Calculated properties

With r2SCAN, we obtain for tetragonal InCu₃ (No. 139) a volume of 13.8 Å³ per atom.

Calculations on tetragonal PtNi (No. 139) with r2SCAN yield a log moment slope with log volume of 0.69 and a hydrostatic bulk modulus of 237 GPa.

With r2SCAN, we obtain for Ca3CuSn3 (C2/m) a states at the Fermi level per eV per atom of its element (Ca 3d) of 0.20, a states at the Fermi level per eV per atom of its element (Cu 3d) of 0.10, a states at the Fermi level per eV per atom of its element (Sn 5s) of 0.014 and a states at the Fermi level per eV per atom of its element (Sn 5p) of 0.31.

Calculations on orthorhombic Ni₁₄CoMg (No. 38) with r2SCAN yield a plasma frequency of 5.24 eV, a rms Fermi velocity of 3.20 ×10⁵ m/s, a resistivity times mean free path of 8.34 ×10⁻¹⁶ Ω m², a lowest plasma frequency of 4.80 eV, a highest plasma frequency of 5.48 eV and a resistivity times mean free path along best axis of 7.34 ×10⁻¹⁶ Ω m².

With r2SCAN, we obtain for orthorhombic SnRhCa (No. 62) a wavelength (dip in reflectance) of 490 nm and a reflectance (dip in reflectance) of 38 %.

With r2SCAN, we obtain for rhombohedral UY₃Na₃S₈ (No. 166) a mean Bader basin volume (Na) of 9.6 Å³, a mean Bader basin volume (Y) of 14.5 Å³, a mean Bader basin volume (U) of 19.3 Å³ and a mean Bader basin volume (S) of 34.1 Å³.

Calculations on monoclinic NpPdSr₂O₆ (No. 12) with r2SCAN yield a sizes of spin moments (with spin-orbit coupling, Np) of 0.90 μB.

With r2SCAN shifted to the HSE06 gap, we obtain for tetragonal AmLaRa₂O₆ (No. 87) a refractive index at long wavelengths of 2.09, an electronic permittivity of 4.35, a refractive index at 589 nm of 2.15, a birefringence at long wavelengths of 0.023, a birefringence at 589 nm of 0.027 and a Abbe number of 23.